Crystal; Space group; System; Theory; Result
PdNiPt5Si2; No. 119; +1% biaxial strain in the (001) plane; DFT-PBEsol; "DOS near EF (about ±0.2 eV) 0.676 states/eV per atom; energy difference ΔE with respect to the unstrained lattice 1.813 meV/atom; half-trace of the in-plane stress tensor (compression negative) 1.850 GPa"
CdSiSe; P3m1; at 1 GPa; DFT-PBEsol; "DOS near EF (about ±0.2 eV) 0.336 states/eV per atom; average vF 8.462 10⁵ m/s"
In5AgCu3; No. 119; -; DFT (LDA); DOS near EF (about ±0.2 eV) 0.287 states/eV per atom
HfPd2NiGe2; P-4m2; on the lattice of TiPd2NiGe2; SCAN; DOS near EF (about ±0.2 eV) 0.627 states/eV per atom